Simulation summary

electron-impact cracking of ZnCl2(PH3) gas to ZnCl(PH3)⁺ + Cl + 2e⁻; B2GP-PLYP-D3(BJ)//ωB97X-D3(BJ) (remark: not checked against measurements); thermochemical threshold energy at 0 K 10.60 eV